Simulation summary

Cs2KHTe2O8 in C2/m, #12; GW (G0W0@HSE06); calculated minimum direct energy gap 6.698 eV
LaZnGeI in R-3m, #166; PET-OMat-S+D3(BJ) (machine-learned potential) (remark: without LO-TO splitting); ω_max(Γ) 205 cm⁻¹
W2Re2S7Te in Pm, #6; r2SCAN+rVV10 (remark: doubtful: it includes the strain energy of another functional's geometry); formation energy -0.57 eV atom⁻¹
LuGe3 in Cmcm, #63; GAM (remark: doubtful: it relaxed to a cell whose proportions differ from the given one's by over 8%); V/N 20.3 Å³/atom
NbRh2Zn in I4/mmm, #139; PET-OMat-S (machine-learned potential) (remark: without LO-TO splitting); ω_max(Γ) 209 cm⁻¹
Sc3InO6 in R3; MS-B86bl; average electron effective mass 0.58 mₑ
TaCrW2C3 in R3m, #160; BLYP; density of states within about 0.2 eV of the Fermi energy 0.559 states/eV per atom
ZrNbPd12Sb2 in I4/mmm, #139; HSE06; calculated electronic band gap 0.00 eV